| compound | case | method | remark | result |
|---|---|---|---|---|
| adsorbed tantalum cluster of 5 atoms on clean TaC(100) | most stable structure located, not reacted with the substrate | r²SCAN+rVV10 | this method missed its lab check; the intact adatom is only metastable | energy released per atom when isolated adatoms aggregate into the cluster (positive if exothermic) 1.67 eV; energy cost of splitting off one atom as an isolated adatom 1.43 eV |
| a 3-atom Co cluster on Ge(100)-(2×1), with one H on each dimer atom | lowest form found, including any reaction with the surface | r²SCAN+rVV10 | this method missed its lab check; an atom lies within the surface; includes the cost of raising sunken adatoms to the surface; it reacts with the surface, and a lower structure may well be missing | energy released per atom when isolated adatoms aggregate into the cluster (positive if exothermic) 0.75 eV |
| 4-atom Nb cluster on bare distorted cubic TaN(100) | most stable structure located, not reacted with the substrate | RPBE | the same calculation in r2SCAN+rVV10 missed its lab check; rests on an intact structure that is metastable against reacting with the surface; a soft, vacancy-free slab, unlike the real crystal | energy released per atom when isolated adatoms aggregate into the cluster (positive if exothermic) 1.48 eV; energy cost of splitting off one atom as an isolated adatom 2.63 eV; formation energy per metal atom (reference: bulk metal) 1.17 eV; energy released per atom on forming the adsorbed cluster from free gas-phase atoms (positive if exothermic) 5.21 eV; reaction energy for dissociation into adsorbed fragments of 2 and 2 atoms 2.35 eV |
| Rh_2 cluster on the hydroxylated (-111) surface of monoclinic HfO2 with 2.3 nm⁻² terminal OH and 2.3 nm⁻² bridging OH | most stable structure located, not reacted with the substrate | DFT (PBEsol) | the same calculation in r2SCAN+rVV10 missed its lab check; may include a change of the surface itself; rests on an intact structure that is metastable against reacting with the surface | energy released per atom when isolated adatoms aggregate into the cluster (positive if exothermic) 0.26 eV; energy cost of splitting off one atom as an isolated adatom 0.51 eV |
| adsorbed rhenium cluster of 6 atoms on clean AlN(10-10) | most stable structure located, not reacted with the substrate | r²SCAN+rVV10 | this method missed its lab check; a larger cell may hold a lower, longer shape; the flat form isn't level | energy released per atom when isolated adatoms aggregate into the cluster (positive if exothermic) 2.80 eV; energy cost of splitting off one atom as an isolated adatom 4.46 eV; formation energy per metal atom (reference: bulk metal) 2.44 eV; energy released per atom on forming the adsorbed cluster from free gas-phase atoms (positive if exothermic) 5.52 eV; reaction energy for dissociation into adsorbed fragments of 4 and 2 atoms 4.14 eV; reaction energy for dissociation into adsorbed fragments of 3 and 3 atoms 4.75 eV |
| a 6-atom Re cluster on Ti(0001) | lowest form found, unreacted with the surface | r²SCAN+rVV10 | this method missed its lab check; a larger cell may hold a lower, longer shape; the slab's magnetism may be an artefact | energy released per atom when isolated adatoms aggregate into the cluster (positive if exothermic) 0.65 eV; energy cost of splitting off one atom as an isolated adatom 0.86 eV; formation energy per metal atom (reference: bulk metal) 1.10 eV; energy released per atom on forming the adsorbed cluster from free gas-phase atoms (positive if exothermic) 6.86 eV; reaction energy for dissociation into adsorbed fragments of 4 and 2 atoms 1.28 eV; reaction energy for dissociation into adsorbed fragments of 3 and 3 atoms 1.78 eV |
| a 6-atom Cu cluster on bare monoclinic WO3(001) | lowest form found, unreacted with the surface | r²SCAN+rVV10 | this method missed its lab check | energy released per atom when isolated adatoms aggregate into the cluster (positive if exothermic) -0.30 eV; energy cost of splitting off one atom as an isolated adatom 0.19 eV; formation energy per metal atom (reference: bulk metal) 0.94 eV; energy released per atom on forming the adsorbed cluster from free gas-phase atoms (positive if exothermic) 3.20 eV; reaction energy for dissociation into adsorbed fragments of 4 and 2 atoms 0.33 eV; reaction energy for dissociation into adsorbed fragments of 3 and 3 atoms 0.35 eV |
| a 2-atom Mn cluster on Pt(111) | lowest form found, unreacted with the surface | DFT (PBEsol) | the same calculation in r2SCAN+rVV10 missed its lab check | energy released per atom when isolated adatoms aggregate into the cluster (positive if exothermic) -0.05 eV; energy cost of splitting off one atom as an isolated adatom -0.09 eV; energy released per atom on forming the adsorbed cluster from free gas-phase atoms (positive if exothermic) 4.32 eV |